Calculated properties

Formula  System  Method  Remark  Result
methylated amorphous SiO2 (a model of SiOCH), with 2.8 Si-CH3 and 1.4 OH per nm², carrying the product of O-H* + Ru(EtCp)(dmpd) → O-Ru(EtCp)* + Hdmpd  reaction Ru(EtCp)* + H2 → RuH* + EtCpH, 1.45 nm² surface unit cell  r²SCAN+rVV10  not checked against measurements; from a constrained structure, not a true saddle; one patch of a glass that a learned potential made; the precursor's own reaction is doubtful; the slab may have a lower form  E$_{TS}$ − E$_{IS}$, with the adsorbed state as initial state (IS) 0.78 eV; transition-state energy relative to the separated reactants 0.26 eV
(2×1) Si(100) with one chlorine atom chemisorbed on each atom of the surface dimers  etch step (*Si)2(*SiCl)SiCl + HCl(g) → (*Si)2SiCl2 + *SiHCl (HCl breaking the Si-Si dimer bond; doped with P; P in place of a subsurface Si, two bonds from the site), 1.18 nm² supercell  rev-vdW-DF2//r²SCAN+rVV10  r2SCAN+rVV10 missed its lab check on barriers; a state is metallic, and so sensitive to the k-mesh; for very heavy doping, and the dopant's effect is uncertain by about 0.1 eV  E(TS) − E(adsorbed reactants) 1.51 eV; transition-state energy relative to the separated reactants 1.37 eV; activation energy of the reverse reaction 1.38 eV; effective barrier (largest energy rise from an earlier to a later state along the pathway) 1.51 eV